{"formula": "triclinic CdCu2GeSeS3", "sg": "P1, no. 1", "xc": "DFT-r2SCAN", "V/N [A^3/atom]": 21}
{"formula": "monoclinic NbTa3AsP3", "sg": "Cm, no. 8", "xc": "DFT-HSE06", "V/N [A^3/atom]": 16}
{"formula": "triclinic CdZn3Be2Se4Te2", "sg": "P1, no. 1", "xc": "PET-MAD-S 1.6+D3(BJ) (machine-learned potential)", "V/N [A^3/atom]": 23}
{"formula": "tetragonal Sn3NiBa", "sg": "I4mm, no. 107", "case": "-1% equibiaxial strain in (001)", "xc": "vdW-DF-cx", "V/N [A^3/atom]": 25}